First-principles data

At the r2SCAN level, Ca4Mn5CuNi2As8 (space group #42) shows a calculated band gap of 0.00 eV.

At the r2SCAN level, a neutral zirconium vacancy defect in Zr2Pd9Cu (space group #123) (24-atom host supercell) shows a density of states within about 0.4 eV of the Fermi level of 0.827 states/eV per atom.

At the LDA level, Li2PdBr6 (space group P-31m) (remark: doubtful) shows a mean electron mass of 1.92 electron masses.

According to r2SCAN0, Na substituting for Si in alpha-quartz SiO2 (space group P3221) (1 in 9) has a calculated gap between filled and empty levels of 3.658 eV, a net spin moment of the cell of 1 μB and a largest spin moment on one atom of 0.435 μB.

According to PBEsol, a RuRh3(100) slab (space group #139) (5.7 Å thick) has a surface energy of 2.96 J/m².

According to N12, a neutral ruthenium vacancy defect in glaserite-type Rb3NaRu2O8 (42-atom host supercell) (remark: doubtful) has a net spin moment of the cell of 7.999 μB and a largest spin moment on one atom of 1.432 μB.

According to r2SCAN, a slab model of the (100) surface of CaZn2GaAl (film thickness ca. 10 Å, Miller indices {100} in the underlying tetragonal lattice, Cd substitution at the outermost Al positions) has a work function of 3.98 eV.

According to r2SCAN, an oxygen-for-nitrogen substitution (site 2 of 4) in Ta2WMo3N4 (space group #99) (1 out of 16) has a lattice constant a of 3.019 Å, a lattice constant c of 12.56 Å, a mean distance from the doped site to its 6 nearest neighbours of 2.249 Å and a change in volume per atom of 0.145 %.

According to mBEEF, the (11-20) surface of MgPbSe2 (space group R3m) (12.0 Å film) (remark: doubtful: it includes the strain energy of another functional's geometry) has a surface energy of 0.23 J/m².

According to HSE06, a RbKCd2As2(11-20) slab (space group #164) (6.8 Å thick) has a calculated band gap of 0.98 eV.

According to optB86b-vdW, a neutral Cd vacancy in Mg3Cd2ZnTe6 (space group P-4m2) (48-atom cell) (remark: doubtful) has a calculated widest gap near the Fermi level of 1.366 eV.

At the HSE12s+SOC level, a V2MoPd(110) slab (space group #123) (4.3 Å thick) shows a work function of 4.30 eV.

At the SCAN level, a nanosheet of C3NH5Br shows an ionization potential of 7.01 eV.

At the SG4 level, Ti6Ga2O (space group #225) (remark: doubtful: the gap is so narrow that the bands may be crossed or inverted) shows a calculated smallest direct gap of 0.143 eV.

At the SCAN level, Ba4SeSTe2 (space group #25) shows an energy of formation of -2.19 eV per atom.

At the r2SCAN level, the (110) surface of Fe3CoPt4 (space group P4/mmm) (5.7 Å film) shows a work function of 4.91 eV.

According to HSE06, an antimony-for-lead substitution in Pb2TiNbO6 (space group #123) (1 out of 8) (remark: doubtful: it includes the strain energy of another functional's geometry) has a substitution energy of 2.18 eV.

At the SevenNet-l3i5+D3(BJ) (machine-learned potential) level, a neutral oxygen vacancy defect (site 3 of 3) in BaPtAs2O8 (space group #12) (36-atom cell, μi = μi(pure element)) shows a defect formation energy of 2.31 eV.

At the PBEsol level, a Hf3ZrC2N2(11-20) slab (space group #160) (4.8 Å thick) shows a work function of 3.50 eV.

According to HISS, neutral interstitial arsenic in InGa3N2As2 (space group #6) (32-atom host supercell) has a density of states within about 0.4 eV of the Fermi level of 0.115 states/eV per atom.

At the HSE06 level, a RbLiO(010) slab (space group #62) (8.7 Å thick) (remark: doubtful: it includes the strain energy of another functional's geometry) shows a surface energy of 0.61 J/m².

At the PET-MAD-S 1.6 (machine-learned potential) level, Si3Ge2C (space group Cmc21) shows a shear modulus (Hill average) of 76.08 GPa, a Young's modulus (Hill average) of 185.5 GPa, an energy of mixing from SiC and SiGe in the P63mc structure of 195.5 meV/atom, a Poisson's ratio (Hill average) of 0.219, a Vickers hardness (empirical estimate) of 11.49 GPa and a longitudinal speed of sound in a polycrystal of 7.280 km/s.

According to LDA, a sheet of W2ReS6 (space group Cm) (2 layers) has a work function of 4.22 eV.

At the r2SCAN level, a neutral Mn vacancy in Mn2ZnO6 (space group P-31m) (27-atom cell) shows a mean outward shift of the defect site's first shell of neighbours of 0.108 Å and a largest shift of a host atom of 0.304 Å.

According to r2SCAN, the (010) surface of TaNbNi (space group Fddd) (4.2 Å film) has a surface energy of 2.67 J/m².

According to HSE06, a slab model of the (100) surface of Pt2AgZn2 (~7 Å thick, indexed on the ordered crystal's axes, outermost Pt replaced by Rh) has a work function of 4.23 eV.

According to LDA, a neutral Mg-on-Y antisite in SrMg9Y2 (space group R-3m) (48-atom cell, from the pure elements) (remark: doubtful: it includes the strain energy of another functional's geometry) has a defect formation energy of 0.42 eV.

At the HSE06 level, neutral antisite iridium on the rhodium sublattice in Y2IrRh (space group #123) (32-atom cell, μi = μi(pure element)) (remark: doubtful: it includes the strain energy of another functional's geometry) shows a defect formation energy of 0.24 eV.

At the r2SCAN level, Mo3Ge4Si2 (space group #12) shows a lattice constant a of 8.701 Å, a lattice constant b of 3.278 Å and a lattice constant c of 9.860 Å.

At the r2SCAN level, a cobalt-for-indium substitution in cubic indium germanate (1 out of 8) shows a net spin moment of the cell of 4 μB and a largest spin moment on one atom of 2.978 μB.

At the LDA level, La2CoPdC (space group #123) shows a density of states within about 0.4 eV of the Fermi level of 0.569 states/eV per atom.

At the optB88-vdW level, YAlN2 (space group #33) shows a calculated band gap of 2.37 eV.